- quartz (SiO2) [P3221], (O(i) + As(Si)) complex, charge +1, C1 symmetry, local vibrational mode: the only one, in a phonon gap: RPBE at r²SCAN's lattice (remark: its lab check passed, but had no case like this) ω_harm 915 cm-1
- diamond cubic Si [Fd-3m], (C(i) + Te(Si)) complex, charge +2, C1 symmetry, local vibrational mode: the 4th highest of 5, mostly of atoms other than the defect's C: r2SCAN ω_harm 541 cm-1, harmonic frequency with ¹³C substituted for ¹²C at the defect C atom 540 cm-1